Computed values

r²SCAN run on added rhodium atom in amorphous SiO₂ of low density, net charge +1, mean of per-cell minimum-energy sites (remark: this method missed its lab check; the glass is a bond-switching model) finished: distance from Rh to its nearest neighbor = 2.33 Å
r²SCAN run on interstitial Rh in amorphous LaAlO₃, net charge 0, mean of per-cell minimum-energy sites (remark: this method missed its lab check; a learned potential made the glass) finished: distance from Rh to its nearest neighbor = 2.11 Å
r²SCAN run on interstitial Rh in amorphous Ta₂O₅, net charge +1, mean of per-cell minimum-energy sites (remark: this method missed its lab check; a learned potential made the glass) finished: distance from Rh to its nearest neighbor = 2.01 Å